With DFT (PBE), we obtain for Mn2CaGe2 (I4/mmm, tetragonal) a crystal density of 5.40 g/cm3, an energy above the convex hull of competing phases of -5 meV atom⁻¹, a cohesion energy of 3.77 eV atom⁻¹ and a Fermi-level density of states of 0.55 per eV per atom.
With r2SCAN meta-GGA, we obtain for Ca2PbO4 (Pbam) a crystal density of 6.04 g/cm3, an energy above the convex hull of competing phases of -41 meV atom⁻¹ and a cohesion energy of 4.98 eV atom⁻¹.